Calculated properties

When Y on Si's site in 3C-SiC (F-43m) (charge -1, no free-carrier scattering, 1e20 defects/cm³) is calculated with PBEsol (partly with r2SCAN force constants) + T-matrix and Boltzmann transport (remark: the same calculation in r2SCAN missed its lab check on dopants that give free carriers; the defect's scattering is probably a little low; may not be converged in the phonon mesh; from a small supercell, whose images affect the defect strongly), the 300 K lattice thermal conductivity with phonon MFPs boundary-limited to 20 nm is 29.6 W/(m·K), the 300 K lattice thermal conductivity with phonon MFPs boundary-limited to 100 nm is 63.5 W/(m·K) and the 300 K lattice thermal conductivity with phonon MFPs boundary-limited to 1000 nm is 98.1 W/(m·K).
We ran HSE06 (partly with r2SCAN force constants) + T-matrix and Boltzmann transport on substitutional fluorine (F_C) in diamond (C) (charge -1, 2 unpaired electrons, no free-carrier scattering) (remark: the same calculation in r2SCAN missed its lab check on dopants that give free carriers; leaves out scattering by the defect's spin or reorientation; from a small supercell, whose images affect the defect strongly) and found that its κ_lat(300 K) at a defect concentration of 1×10¹⁷ cm⁻³ is 2600 W/(m·K), its κ_L at room temperature with 1 × 10¹⁸ defects/cm³ is 2440 W/(m·K), its phonon contribution to the thermal conductivity at room temperature with 1 × 10¹⁹ defects per cm³ is 1700 W/(m·K), its lattice thermal conductivity at room temperature for a defect concentration of 1 × 10²⁰ cm⁻³ is 668 W/(m·K) and its lattice thermal conductivity κ_L (300 K, 1e21 defects/cm³) is 235 W/(m·K).
When a tungsten substitutional on aluminum (W_Al) in aluminum nitride AlN (charge +3, no free-carrier scattering, 1e20 defects/cm³, averaged over directions) is calculated with PBEsol (partly with r2SCAN force constants) + T-matrix and Boltzmann transport (remark: the same calculation in r2SCAN missed its lab check on dopants that give free carriers; the defect's scattering is probably a little low), the 300 K lattice thermal conductivity with phonon MFPs boundary-limited to 20 nm is 23.3 W/(m·K), the 300 K lattice thermal conductivity with phonon MFPs boundary-limited to 100 nm is 40.3 W/(m·K) and the 300 K lattice thermal conductivity with phonon MFPs boundary-limited to 1000 nm is 54.9 W/(m·K).
When a fluorine substitutional on oxygen (F_O) in zinc indium gallium oxide ZnInGaO4 (R3m, No. 160) (ordered model, (1 Ga + 3 Zn)-coordinated O site, charge +1, no free-carrier scattering, 1e20 defects/cm³) is calculated with PBEsol (partly with r2SCAN force constants) + T-matrix and Boltzmann transport (remark: the same calculation in r2SCAN missed its lab check on dopants that give free carriers; the defect's scattering is probably a little low; the real, disordered material conducts heat much less well), the in-plane (⊥ c) lattice thermal conductivity at room temperature is 22.2 W/(m·K) and the phonon thermal conductivity parallel to the c-axis at room temperature is 16.2 W/(m·K).